DFT results

monoclinic V2CoGe [P2_1/m] by r2SCAN → (ρλ)_max (worst transport axis) 25.5 ×10⁻¹⁶ Ω m²
Ca3Ir2Ga2 [Pbcm] by r2SCAN → (ρλ)_max (worst transport axis) 56.9 ×10⁻¹⁶ Ω m²
monoclinic Bi3Sb2 [Cm] by r²SCAN+rVV10 → (ρλ)_max (worst transport axis) 523 ×10⁻¹⁶ Ω m²
tetragonal La2NiPtC [P4/mmm] by r2SCAN → (ρλ)_max (worst transport axis) 22.5 ×10⁻¹⁶ Ω m²
YZn3Ga [I4mm] by r2SCAN → (ρλ)_max (worst transport axis) 13.5 ×10⁻¹⁶ Ω m²
rhombohedral Sc3N2 [R-3m] by r2SCAN → (ρλ)_max (worst transport axis) 32.5 ×10⁻¹⁶ Ω m²
Sr3LaPd8 [R3m] by r2SCAN → (ρλ)_max (worst transport axis) 20.0 ×10⁻¹⁶ Ω m²
RuZn [P4/nmm] by r2SCAN → (ρλ)_max (worst transport axis) 23.1 ×10⁻¹⁶ Ω m²